{"formula": "O vacancy in amorphous In–Zn–O with a cation ratio In:Zn of 2:1", "case": "mean over sites", "xc": "HISS + transition-state theory with r2SCAN prefactors", "remark": "a learned potential made the glass; not checked against measurements; only 7 of 32 sites gave a value; in r2SCAN it would probably ionise first at most sites; a larger cell would probably lower r2SCAN's barrier at most sites", "order of magnitude (log10) of the per-second rate of the vacancy's lowest-barrier move at 100 °C, charge state 0": -8.6, "order of magnitude (log10) of the per-second rate of the vacancy's lowest-barrier move at 250 °C, charge state 0": -2.2, "order of magnitude (log10) of the per-second rate of the vacancy's lowest-barrier move at 400 °C, charge state 0": 1.3}
{"formula": "MgO", "case": "O interstitial, charge -2, Td symmetry, atom: the defect's O, with 4 Mg as neighbours", "xc": "r²SCAN", "on-site IFC along the stiffest principal axis (rest of the lattice fixed) [eV/Å²]": 27.8, "middle eigenvalue of the on-site force-constant matrix with all other atoms held fixed [eV/Å²]": 27.7, "lowest eigenvalue of the single-atom Hessian (all other atoms frozen) [eV/Å²]": 27.4}
{"formula": "monoclinic ZrO2", "case": "Cl dopant on an O site neighboring an O vacancy, charge +1, on the O site with 3 Zr at 2.05 to 2.16 Å, atom: Zr with 5 O at 2.06 to 2.24 Å and 1 Cl at 2.53 Å, 2.1 Å from the defect", "xc": "r²SCAN", "net Bader charge on Zr in the ground state [e]": 2.31, "shift in the QTAIM atomic charge of Zr from its value in the defect-free crystal [e]": -0.35}
{"formula": "monoclinic HfO2", "case": "Sn dopant on a Hf site neighboring interstitial N, charge +1, atom: O with 1 N at 1.46 Å, 2 Hf at 2.13 to 2.21 Å and 1 Sn at 2.38 Å, 1.5 Å from the defect", "xc": "r2SCAN ΔSCF", "remark": "such values missed their lab check", "ΔE_B(O 1s) relative to the same site in the perfect lattice [eV]": 2.34, "O 1s binding energy minus its site-averaged value in the defect-free lattice [eV]": 2.09, "initial-state term of ΔE_B(O 1s) (defective minus perfect crystal, same site) [eV]": 2.40, "final-state term of the O 1s CLS (referenced to the equivalent site in the defect-free bulk) [eV]": -0.06}
{"formula": "Cu(acac)2* → Cu(acac)* + acac* on CH3CH(CH2)CH3-modified Al-terminated θ-CuAl2(001) (CH3CH(CH2)CH3 coverage 2.7 nm⁻²)", "case": "1.83 nm² cell, acac: acetylacetonate", "xc": "harmonic transition-state theory on rev-vdW-DF2", "remark": "this method missed its lab check on clean surfaces' barriers; the surface itself rearranges; the layer rearranges into a higher form than its reference, and a lower one may exist; the search may have missed a lower arrangement of the layer; may be too fast, as any rise to the separated fragments isn't counted", "log10 of the reactive sticking coefficient at 300 °C, neglecting site blocking by the layer": 0.0}
{"formula": "zinc-blende AlP", "case": "Ir dopant on an Al site", "xc": "G0W0@r2SCAN + r2SCAN relaxation energies", "remark": "spin-orbit coupling matters here, and is left out; less sure for a partly filled d or f shell; not converged with the cell's size; not checked against measurements", "ε(2+/+) − E_v [eV]": 0.52}
{"formula": "corundum (Al2O3)", "case": "Hf dopant on an Al site neighboring a Zn dopant on an Al site, charge 0, atom: Zn with 6 O at 1.90 to 2.31 Å, part of the defect", "xc": "HSE06 ΔSCF on r2SCAN geometries", "remark": "such values missed their lab check, which had only other elements", "Zn 2p BE shift referenced to the zinc-on-aluminum defect with charge -1 [eV]": 0.73}
{"formula": "product complex of the gas-phase ligand exchange SiH2(CH2CH3)(N(CH3)2) + Zn(C2H5)2 → SiH(CH2CH3)2(N(CH3)2) + ZnH(C2H5)", "case": "singlet", "xc": "ωB97X-D3(BJ)", "entropy difference ΔS vs. free reactants (298 K, 1 bar) [J/(mol K)]": -203.6, "N–Zn distance for the extra bond between the two reactants [angstrom]": 2.28, "Mayer bond order (MBO) of the additional N–Zn bond linking the reactants": 0.21, "Hirshfeld partial charge summed over the first reactant's atoms [e]": 0.00}
{"formula": "Ti3SiC2", "sg": "P6_3/mmc", "case": "Ir diffusion by exchange with a vacancy, on Si's site, paired with a vacancy of Si", "xc": "r²SCAN", "remark": "not checked against measurements; the host rearranges differently round the pair and the lone vacancy", "solute–vacancy binding enthalpy at 0 K (positive when the pair is bound) [eV]": 0.07}
{"formula": "otherwise clean GaAs(110) surface", "case": "reaction CH3* + H* → CH4(g) (recombinative desorption) at two bonded surface atoms (Ga-CH3 and Bi-H), 1.35 nm² cell", "xc": "rev-vdW-DF2//r2SCAN+rVV10", "remark": "not checked against measurements", "energy change of reaction, final state = separated products [eV]": -0.90, "pre-desorption reaction energy (to adsorbed products) [eV]": -1.03, "product desorption energy [eV]": 0.13}
{"formula": "amorphous Ga-Zn oxide (Ga:Zn = 5:1)", "case": "O atom (bonded to 2 Ga and 1 Zn; 3.24 Å from the defect) at an O vacancy (charge 0; the missing O was bonded to 2 Ga and 1 Zn; nearest metals Ga at 1.3 Å, Zn at 1.8 Å, Ga at 2.4 Å, Ga at 2.9 Å and Zn at 3.5 Å)", "xc": "HSE06 on r2SCAN geometries", "remark": "such values missed their lab check; a learned potential made the glass", "C_Q (e²qQ/h) of ¹⁷O [MHz]": 6.09}
{"formula": "TiSi2", "sg": "Fddd", "case": "suspended (010)-oriented film, 1.24 nm in thickness,, with a the shortest axis and c the longest, 18 atomic layers, both faces Si-terminated and cut 0.72 Å above the next Ti layer, with 4.9 N atoms/nm² adsorbed in an ordered layer on the top face", "xc": "RPBE on rescaled r2SCAN geometries", "remark": "partly reconstructed from the ideal cut", "electronic density of states D(E_F) per atom of the conducting material [states/(eV atom)]": 0.387}
{"formula": "Ge(100)-(2×1) saturated with coadsorbed OH and H (one of each per dimer, OH in a same-side arrangement along the row)", "case": "etch step (*Ge)2(*GeH)Ge(OH) + H2O(g) + H2O(g) → (*Ge)2Ge(OH)2 + *GeH2 + H2O(g) (H2O breaking the Ge-Ge dimer bond, with a second H2O as the proton's relay), at the Ge that starts bonded to O at 1.80, Ge at 2.44, Ge at 2.45 and Ge at 2.51 Å, whose 2.51 Å bond breaks, 1.28 nm² cell", "xc": "RPBE//r2SCAN+rVV10", "remark": "not checked against measurements", "total binding energy of the two coadsorbed reactants relative to the free molecules and surface (negative if bound) [eV]": -0.53, "overall reaction energy (isolated reactants to isolated products) [eV]": 0.48, "final-state energy relative to the separated reactants (products still adsorbed) [eV]": 0.40, "desorption energy of the gas-phase product [eV]": 0.08}
{"formula": "bare hexagonal La2O3(0001)", "case": "F atom (in F4S; bonded to S, and to La of the surface; F-S 1.85 Å, F-surface La 2.73 Å) of reacted SF6 (split into F4S (on La) and 2 × F (on La)), coverage 0.83 per nm²", "xc": "PBEsol ΔSCF on r2SCAN+rVV10 geometries", "remark": "its lab check passed, but had no case like this; other products may be lower; a little less sure, as it converged slowly", "BE(F 1s) relative to E_vac of the surface prior to adsorption (single-line experimental calibration) [eV]": 689.76}
{"formula": "biaxially strained (+1.5%) clean Si(001)-(2×1)", "case": "reaction SiH3CH3(g) → SiH2CH3* + H* (dissociative adsorption) at the two atoms of one dimer (bare Si and bare Si), 2.44 nm² cell", "xc": "rev-vdW-DF2//r2SCAN+rVV10", "remark": "not checked against measurements", "adsorption energy of the reactant before it reacts (negative values mean binding) [eV]": -0.60}
{"formula": "one Br atom on free-standing monolayer 1H-MoS2 with two S vacancies, one in each face and as close as they can be", "case": "at the transition state for passing through", "xc": "r2SCAN+rVV10", "remark": "bonds of the sheet break open; new bonds form within the sheet", "distance to the membrane center plane [angstrom]": 0.00, "AIM atomic charge q(Br) [e]": -0.48, "PAW-sphere magnetic moment of Br [μ_B]": 0.03, "shortest guest–sheet Br–Mo distance [angstrom]": 2.39, "largest shift in position of a sheet atom [angstrom]": 1.46, "membrane deformation energy [eV]": 5.06}
{"formula": "tetragonal TiSrO3", "case": "F dopant on an O site neighboring a Mg dopant on a Ti site, charge 0, spin 1/2, on the O site with 4 Sr and 2 Ti at a mean 2.49 Å, about C1 symmetry, nucleus: O with 2 Ti at 1.93 to 2.00 Å and 2 Sr at 2.65 to 2.74 Å, 2.68 Å from the atom with the most spin", "xc": "HSE06", "remark": "this charge is never the stable one; some of the distortion may be the host's own", "¹⁷O HFC principal value A_ii (lowest in magnitude) [MHz]": 0.92, "principal component of A(¹⁷O) with the second-largest magnitude [MHz]": 1.24, "largest-magnitude principal value of the ¹⁷O hyperfine tensor [MHz]": -29.5, "core-polarisation term of the isotropic ¹⁷O HFCC [MHz]": 8.75}
{"formula": "(001) surface of SnF4", "case": "top Sn atom (originally bonded to 6 F) carrying 4 NH2 (the surface has 4 F fewer), 1.65 nm² cell", "xc": "r2SCAN+rVV10", "remark": "a state may be metastable", "q_Bader(Sn) [e]": 2.43, "combined Bader charge of the ligands [e]": -1.63, "outward shift of the Sn atom [angstrom]": -0.70, "shortest Sn–surface bond length [angstrom]": 2.32, "remaining surface coordination of the Sn atom, ligands excluded": 1}
{"formula": "Ti", "sg": "P6_3/mmc", "case": "freestanding NW (wire axis ∥ [0001], D = 0.79 nm), 13 atoms per repeat", "xc": "RPBE on rescaled r2SCAN geometries", "remark": "this method missed its lab check on elements' work functions; partly reconstructed from the ideal cut", "WF [eV]": 3.27}
{"formula": "isolated Ti adatom at the A-type step (square microfacet) of Cu(111)", "xc": "transition-state theory on RPBE with r2SCAN+rVV10's prefactor", "remark": "the same calculation in r2SCAN+rVV10 missed its lab check on barriers; the adatom is metastable, as it's lower once it enters or rearranges the surface; the prefactor is assumed, and may be tenfold off", "exchange rate per path for step descent at 25 °C [s⁻¹]": 2.4e+07, "exchange rate per path for step descent at 100 °C [s⁻¹]": 2.2e+08, "exchange rate per path for step descent at 250 °C [s⁻¹]": 2.7e+09, "exchange rate per path for step descent at 400 °C [s⁻¹]": 1.1e+10}
{"formula": "4H-SiC", "case": "Si antisite on the C site neighboring interstitial O, 4H polytype, charge +1, spin 1/2, on the quasi-cubic site of C, about C1 symmetry, nucleus: Si with 1 O at 1.65 Å and 3 C at 1.85 to 1.86 Å, 2.79 Å from the atom with the most spin", "xc": "DD-PBE0 on HSE06 geometries", "remark": "this charge is never the stable one", "∫(ρ↑ − ρ↓) dV over the atom's Voronoi cell [electrons]": 0.022}
{"formula": "perovskite BaZrO3 with 1 In for Zr and 1 interstitial H in 8 formula units", "case": "lowest arrangement found, stress-free, space group Pm, pseudocubic axes a ≤ b ≤ c", "xc": "PBEsol", "remark": "the same calculation in r2SCAN+rVV10 missed its lab check", "soft-mode frequency (E ∥ a) [1/cm]": 109, "soft-mode frequency along the b axis [1/cm]": 102, "frequency of the c-polarised soft phonon [1/cm]": 127, "a-axis soft-mode contribution normalized to the a-axis ionic dielectric constant": 0.32, "relative weight of the soft mode in the phonon part of the permittivity (E ∥ b)": 0.27, "ratio of the soft-mode dielectric strength to the ionic permittivity along c": 0.15}
{"formula": "H_i in a-InGaSnZnO (In:Ga:Sn:Zn = 2:1:1:2)", "case": "145-atom sample no. 4, Fermi level at the conduction band minimum, against ½H2", "xc": "HISS", "remark": "a learned potential made the glass; the activation energy is too high, to judge by measurements on In-Ga-Zn oxides", "formation energy of the most stable site plus percolation barrier for migration, charge +1 [eV]": 0.53}
{"formula": "cleavage of the Si–Si bond in the Si cluster model Si(SiH3)(OH)2-SiH3 by aqueous OH⁻", "case": "4 further explicit waters, etchant at 1 mol/L, associative path", "xc": "DLPNO-CCSD(T)/CBS//B3LYP-D4 plus ωB97M-V/SMD solvation", "remark": "this method missed its lab check; in ωB97M-V/SMD it lies below a neighboring minimum, so is no barrier from that side", "ΔG(TS2, Si–Si cleavage) vs. separated reactants at 25 °C [kJ mol⁻¹]": 16.0}
{"formula": "MoC", "sg": "P-6m2", "case": "Cr dopant on a Mo site", "xc": "PBEsol on r2SCAN geometries", "remark": "not checked against measurements", "dissolution energy of Cr with elemental bulk Cr and Mo as reference states [eV]": 0.67}
{"formula": "zinc-blende InP", "sg": "F-43m", "case": "Ge on P's site, charge 0, spin 1/2, about C1 symmetry, nucleus: Ge with 4 In at 2.57 to 2.70 Å, part of the defect and with the most spin", "xc": "PBEsol on HSE06 geometries", "remark": "sensitive to the k-mesh", "∫(ρ↑ − ρ↓) dV over the atom's Voronoi cell [electrons]": 0.196}
{"formula": "Pd", "sg": "Fm-3m", "case": "Sn on Pd's site at the 1/2⟨110⟩ edge dislocation, Burgers vector 1/2⟨110⟩, line along ⟨112⟩, glide plane (111), one defect per 9.5 Å of line", "xc": "PBEsol", "shortest interatomic distance to Sn in the bulk crystal [angstrom]": 2.75, "q_Löwdin(Sn), bulk [e]": -0.17}
{"formula": "amorphous indium gallium zinc oxide with an atomic ratio of In:Ga:Zn = 1:4:1", "case": "In atom (neighbours O at 2.06, 2.11, 2.15, 2.16 and 2.25 Å; nearest metal Zn at 3.07 Å; 4.35 Å from the defect) at an O vacancy with one H 3.7 Å away (charge 0; as H on metal; the missing O was bonded to 3 Ga; the metals nearest to the vacant site are Ga at 1.5 Å, Zn at 2.1 Å, Ga at 2.6 Å, Ga at 3.1 Å and In at 4.0 Å)", "xc": "r²SCAN", "remark": "not checked against measurements; a learned potential made the glass; this method's Ga and In couplings were 30 to 70% too small in two measured radicals; the isotropic part lacks core polarization; this form is never the stable one in HSE06", "¹¹⁵In Fermi contact hyperfine coupling [MHz]": 61.8, "¹¹⁵In A-tensor principal value (smallest by absolute value) [MHz]": 59.3, "principal ¹¹⁵In hyperfine coupling constant of intermediate magnitude [MHz]": 60.1, "A_max(¹¹⁵In) (hyperfine principal value of largest magnitude) [MHz]": 66.0}
{"formula": "surface step BH2OC(CF3)(CHC(CF3)(O))* → BHOC(CF3)(CHC(CF3)(O))* + H* on the Ir(111) surface", "xc": "RPBE//rev-vdW-DF2", "remark": "a bond is so stretched that an adsorbate may be little more than its pieces; a lower, chelated state may have been missed; the path may not begin at the reactant's pose; no saddle was found on the path", "barrier along the proposed path, relative to the adsorbed reactant [eV]": 0.00}
{"formula": "AlH(CH3)2_ad on the CoAl(110) facet terminated by both Al and Co and already bearing CH2CHCH2 at a surface density of 3.3 nm⁻²", "case": "0.91 nm² cell", "xc": "rev-vdW-DF2", "smallest bond length between Al of the adsorbate and Co of the surface [angstrom]": 2.48, "minimum Al-Al bond length between adsorbate and surface [angstrom]": 2.89, "smallest bond length between H of the adsorbate and Co of the surface [angstrom]": 1.54, "maximum Al–C bond distance in the adsorbate [angstrom]": 2.01, "Al–H bond length in the adsorbate [angstrom]": 1.90}
{"formula": "GaN", "case": "P dopant on a N site neighboring interstitial F, charge -1, Cs symmetry, local vibrational mode: the 3rd highest of 9, mostly of atoms other than the defect's F, in a phonon gap", "xc": "HSE06 at r2SCAN's lattice", "remark": "its lab check passed, but had no case like this; the structure may be metastable in r2SCAN", "vibrational frequency in the harmonic approximation [1/cm]": 513}
{"formula": "fluorinated TiO2(anatase)(001), 4.7 terminal F per nm², with 4.7 O per nm² replaced by 2 F each", "case": "1.28 nm² cell", "xc": "r2SCAN+rVV10", "remark": "a rebuilt layer, which a real surface needn't reach", "Q_Bader (mean, before modification) of surface Ti that ends up bonded to 1 added F [e]": 2.36, "mean QTAIM (Bader) atomic charge of surface Ti in the modified surface, 1 added F attached [e]": 2.38, "avg. Ti-O back bond length, surface before modification, intact bonds, surface Ti with 1 added F [angstrom]": 1.946, "average backbond length to O after the modification for surface Ti bound to 1 of the added F (intact backbonds only) [angstrom]": 1.942}